Calculated properties

1. diamond cubic silicon in Fd-3m, #227, antimony–vacancy pair (E center) (Sb_Si–V_Si), total magnetic moment 0 μB for q = +1 and 1 μB for q = 0: HSE06 + one-dimensional multiphonon theory (remark: the spin is unsure; such values missed their lab check badly, and real capture can be far faster) σ_p(T = 300 K) for direct multiphonon capture of a hole at a defect of charge 0 2.1e-14 cm², σ_p(T = 150 K) for direct multiphonon capture of a hole at a defect of charge 0 2.1e-14 cm², σ_p(T = 450 K) for direct multiphonon capture of a hole at a defect of charge 0 1.9e-14 cm², C_p (300 K, direct multiphonon capture, defect charge q = 0 before capture) 3.2e-07 cm³/s, activation energy of the hole capture cross section near 300 K for charge state 0 0.00 eV